Computed values

Within r2SCAN+rVV10, C₂₀H₂₆N₄O₆ (P1̄) is found to have a CBM effective mass of 3.00 mₑ.
BiOF (Pnma) was studied in DFT-r2SCAN, where its CBM effective mass equals 0.69 mₑ.
Zn₃CaO₄ (Amm2) was studied in DFT-r2SCAN, where its CBM effective mass equals 0.27 mₑ.
Within DFT-r2SCAN, Ag₃SO₄F (P4̄3m) is found to have a CBM effective mass of 0.44 mₑ.